Calculated properties

Sc6CoGa2 in P-62m by r2SCAN → plasma frequency 2.69 eV, RMS Fermi velocity 3.27 ×10⁵ m/s, bulk resistivity × electron mean free path 24.8 ×10⁻¹⁶ Ω m², lowest free-carrier plasma energy 1.64 eV, ω_p,max 4.05 eV, ρ × λ (best axis) 12.1 ×10⁻¹⁶ Ω m²